- pristine Pd(111), Cl atom (in Cl3Si; bonded to Si; one of 2 alike) of reacted Si2Cl6 (split into Cl3Si (on Pd), 2 × Cl (on Pd) and ClSi (on Pd)), coverage 0.95 per nm²: r2SCAN+rVV10 (remark: other products may be lower) d(Cl–Si) 2.10 Å, vertical distance above the highest heavy atom of the adsorbate-free surface 3.0 Å
- bare RuAl(110) surface, ordered monolayer of the alkyne C10H18 (R-C≡CH → RCC* + ½ H2, R = octyl), 3.99 molecules per nm², 1 per cell: rev-vdW-DF2 (remark: this kind of calculation missed its lab check; r2SCAN+rVV10's magnetism here may be an artefact; such changes were mostly too negative) Φ_coated − Φ_uncoated -0.76 eV
- gas-phase reaction GaBr3(py) → GaBr3 + pyridine, py: pyridine: a collision-limit estimate on CCSD(T)//PBE0-D3(BJ) (remark: not checked against measurements) log10(k∞,max/s⁻¹) at 200 °C 2.8, log10(k∞,max/s⁻¹) at 300 °C 5.5, log10(k∞,max/s⁻¹) at 400 °C 7.4
- a-InZnO (In:Zn = 1:3), In atom (neighbours O at 2.08, 2.15, 2.24 and 2.31 Å; H at 1.76 Å; nearest metal Zn at 2.95 Å; 1.76 Å from the defect) at interstitial H (charge -1; as H on metal; nearest metals In at 1.8 Å, Zn at 2.5 Å, Zn at 2.6 Å, Zn at 2.7 Å and Zn at 3.2 Å): r2SCAN meta-GGA (remark: such values missed their lab check, which had only other elements; a learned potential made the glass; usually not the lowest form at this charge) C_Q (e²qQ/h) of ¹¹⁵In -304 MHz, electric-field-gradient (EFG) asymmetry η 0.54
- adsorbate-free, TiO2-terminated (001) slab of tetragonal SrTiO3, etch step ClF3(g) → Cl (on 2 O) + 3 F (each on 1 Ti) (ClF3 breaking its Cl-F bond), 1.21 nm² cell: rev-vdW-DF2//r2SCAN+rVV10 (remark: not checked against measurements) adsorption energy of the unreacted molecule (negative = exothermic) -2.18 eV, reaction energy referenced to the separated reactants -4.94 eV
- gas-phase reaction Hf(CH3O)(MeCp)2(CH3) + SiH(NH2)3 → HfH(MeCp)2(CH3) + Si(NH2)3(OCH3), second reactant: a molecular model of a hydride on nitride; surface modeled: silicon nitride: ωB97X-D3(BJ) Δ_rS(298 K, 1 bar) 13.5 J/(mol K), ΔZPE of reaction -3.0 kJ mol⁻¹
- (Nd, Al) co-substituted perovskite BaTiO3 (4 Nd on Ba sites and 4 Al on Ti sites per 8 formula units), one quasi-random cell, stress-free, space group Cc, pseudocubic axes a ≤ b ≤ c: DFT (PBEsol) (remark: the same calculation in PBEsol on the r2SCAN+rVV10 structure missed its lab check) optical dielectric constant along the a axis 5.51, ε_∞ along b 5.51, ε^∞_cc 5.43
- an adatom of Sn on free-standing monolayer 1T-HfS2: HSE06 hybrid DFT (remark: such sites, shapes and spins missed their lab check) height of tin above the surface atomic plane of the 2D layer (charge state -1) 1.66 Å, Bader (QTAIM) charge of the Sn atom, q = -1 1.06 e, spin magnetic moment per supercell, charge state -2 2 μB, d_NN(Sn–S), q = -2 2.66 Å, height of tin above the surface atomic plane of the 2D layer (charge state -2) 1.59 Å, Bader (QTAIM) charge of the Sn atom, q = -2 0.86 e
- beta-trisilicon tetranitride, Ge-C pair (Ge_Si–C_Si), charge +1, spin 1/2, about C1 symmetry, nucleus: N with 2 Si at 1.73 to 1.74 Å and 1 Ge at 1.82 Å, 2.74 Å from the atom with the most spin: HSE06 hybrid DFT l = 1 component of the spin population in the atom's PAW sphere 0.059 electrons
- Zn diffusion along the Σ7 (321)[-111] symmetric tilt grain boundary in fcc Rh: DFT (PBEsol) (remark: the same calculation in r2SCAN missed its lab check) relative energy of substitutional Zn, referenced to the most stable Zn state there 0.00 eV, energy of the Zn_Rh–V_Rh pair relative to the most stable Zn state there 0.98 eV, excess energy of interstitial or interstitialcy Zn over the most favorable Zn state there 1.15 eV
- InAlP2 (P-4m2) with Ge on 6.25% of the P sites (1.4×10²¹ cm⁻³), ordered alloy, periodic array of neutral dopants, at the undoped r2SCAN lattice, no spin-orbit coupling: r2SCAN meta-GGA (remark: not checked against measurements) magnetic moment per dopant atom 0.26 μB, site-projected magnetic moment of Ge 0.05 μB, spin moment on the atoms adjacent to Ge 0.03 μB
- P substituting for Al at the Σ5 (210)[001] symmetric tilt grain boundary in NiAl with the CsCl structure, one solute atom per 0.73 nm²: DFT (PBEsol) (remark: not checked against measurements) segregation energy at the most stable site, relative to a substitutional site in bulk NiAl (negative = favorable segregation) -0.91 eV